Simulation summary

Compound & Case & Theory & Remark & Result \\
\hline
amorphous In-Ga-Zn oxide (In:Ga:Zn = 1:2:1) & Ga atom (bonded to 5 O at 1.90 to 1.95 Å), defect-free, quenched sample 3 & r2SCAN with semicore states & such values missed their lab check; a learned potential made the glass & NQCC C_Q for Ga-71 24.6 MHz \\
amorphous phase of In-Ga-Zn-O with 1:3:2 cation stoichiometry & Ga atom (bonded to 5 O at 1.86 to 2.11 Å), quenched, defect-free, sample ID 3 & DFT-r2SCAN & such values missed their lab check; a learned potential made the glass; the sign means little, as η is near 1 & NQCC C_Q for Ga-71 -11.1 MHz; asymmetry parameter η of the electric field gradient tensor 0.91 \\